With r2SCAN+rVV10, we obtain for Pm-3m TmMg(110) on Fm-3m CoSi2(110) a work of separation W$_{sep}$ of 3.90 J/m^2, a smallest cross-interface atomic separation of 2.66 angstrom and a work function difference (film minus the substrate) of -1.19 eV.
With r2SCAN with HSE06 band edges, we obtain for a Cd/CdS (000$\bar{1}$) Schottky junction (remark: this method failed a lab check: a barrier's change between two contacts on one III–V crystal; this method failed a lab check: a barrier's change between two nitrides or other such compounds on Si or Ge) a Schottky barrier to the conduction band of 0.434 eV and a Schottky barrier to the valence band of 1.73 eV.
Calculations on Zr$_{2}$Si (001) (I4/mcm) on top of ZrO$_{2}$ (11$\bar{1}$) (P2$_{1}$/c) with r2SCAN+rVV10 (remark: this method failed a lab check: work of separation) yield a work of separation W$_{sep}$ of 2.38 J/m^2.
With DFT-HSE06, we obtain for Tl2ZnSnO6 [Ibca] a theoretical direct band gap of 1.38 eV and a theoretical energy gap including spin-orbit interaction of 1.32 eV.
With HSE06 with spin-orbit coupling where it matters, at 300 K, we obtain for Sn2GeN4 [Fd-3m] a m*$_{DOS}$,e (HSE06) of 0.16 m0.
With r2SCAN+rVV10 with HSE06 band edges, we obtain for PbF$_{4}$ (001) (I4/mmm) covered by WN (10$\bar{1}$0) (P$\bar{6}$m2) (remark: this method failed a lab check: a barrier's change between two metals on one substrate) a Schottky barrier to the conduction band of -0.0426 eV and a Schottky barrier to the valence band of 3.80 eV.
Calculations on Pm-3m ScPd3(100) on P-3m1 SrZn2P2(10-11) with r2SCAN+rVV10 with HSE06 band edges (remark: this method failed a lab check: a barrier's change between two metals on one substrate) yield a Schottky barrier to the conduction band of 1.06 eV and a Schottky barrier to the valence band of 0.388 eV.
Calculations on HfN$_{3}$Ta$_{4}$ [R$\bar{3}$m] with DFT-r2SCAN yield a ΔH$_{f}$ of -1.14 eV per atom.
With r2SCAN+rVV10, we obtain for La$_{2}$O$_{3}$ (01$\bar{1}$1) (P$\bar{3}$m1) on top of GaGeTe (0001) (R$\bar{3}$m), coincidence cell 2 a work of separation W$_{sep}$ of 0.346 J/m^2, a smallest cross-interface atomic separation of 3.25 angstrom and an interfacial dipole of -0.165 eV.
With r2SCAN+rVV10, we obtain for YMg (100) (Pm$\bar{3}$m) on top of TiSi (110) (Pnma) a work of separation W$_{sep}$ of 2.65 J/m^2, a smallest cross-interface atomic separation of 2.74 angstrom and a work function difference (film minus the substrate) of -1.06 eV.
Calculations on Ga$_{2}$O$_{7}$Ti$_{2}$ [P2/m] with DFT-r2SCAN yield a theoretical bandgap energy of 2.67 eV.
With r2SCAN+rVV10 with HSE06 band edges, we obtain for CaS (100) (Fm$\bar{3}$m) deposited on Bi$_{2}$TeO$_{5}$ (100) (Aem2) a barrier height for holes going from the film to the substrate of 1.06 eV and a barrier height for electrons going from the substrate to the film of 1.37 eV.
With r2SCAN+rVV10 with HSE06 band edges, we obtain for a TiN (100) contact to single-layer InSe (remark: this method failed a lab check: a barrier's change between two contacts, against spectra) a Schottky barrier to the conduction band of -0.126 eV and a Schottky barrier to the valence band of 2.54 eV.
Calculations on Zr (0001) (P6$_{3}$/mmc) on top of BAs (111)B (F$\bar{4}$3m), coincidence cell 2 with r2SCAN+rVV10 yield a smallest cross-interface atomic separation of 2.27 angstrom and an interfacial dipole of -0.235 eV.
With r2SCAN+rVV10, we obtain for P63/mmc V2AlC(0001) on Fm-3m MgO(100) a smallest cross-interface atomic separation of 2.44 angstrom and an interfacial dipole of 2.63 eV.
With DFT-HSE06, we obtain for O$_{3}$TiV [R$\bar{3}$] a theoretical direct band gap of 1.66 eV.